DFT results

| Formula | System | Theory | Remark | Result |
|---|---|---|---|---|
| Cl occupying the oxygen site in amorphous 1:2:1 In-Ga-Zn oxide | mean over sites | r²SCAN | a learned potential made the glass; not checked against measurements; the sites that gave a value needn't be typical | reaction energy of filling the O vacancy (negative if favourable) (from ½Cl2, charge 0 when empty and +1 when filled, Fermi level at the conduction band minimum) -2.37 eV; reaction energy of filling the O vacancy (negative if favourable) (from ½Cl2, charge +2 when empty and +1 when filled, Fermi level at the conduction band minimum) -2.42 eV |
| wurtzite GaN alloyed with Sc at 50% of the cation sites | (0001) film at +3% biaxial strain, one quasi-random Ga24Sc24N48 cell | LDA | the same calculation in HSE06 missed its lab check | calculated band gap (counting any defect levels) 1.8 eV |
| gas-phase reaction Al(CH3CH(CH2)CH3)Cl2 → Al(CH3)Cl2 + CH3CHCH2 | - | RPBE//PBE0-D3(BJ) | the same calculation in ωB97M-V missed its lab check on main-group barriers | activation enthalpy at 298 K (one step) 136.3 kJ/mol |
| gas-phase dissociation GeMe2Br⁻ → GeMe2 + Br⁻ | - | ωB97M-V//ωB97X-D3(BJ) | not checked against measurements; a structure keeps a stray imaginary mode | dissociation energy at 0 K 1.36 eV |